Simulation summary

With DFT-r2SCAN, we obtain for Nb$_3$Ge$_5$As [C2] an average nearest-neighbor distance at the 10-coordinate Nb site of 2.803 Å.